Simulation summary

Calculations on a neutral O vacancy (2-fold site) in InAlO3 (R32) (40-atom cell, from the pure elements) with MACE-MPA-0 (machine-learned potential) yield a formation energy E<sub>f</sub> of 5.5 eV.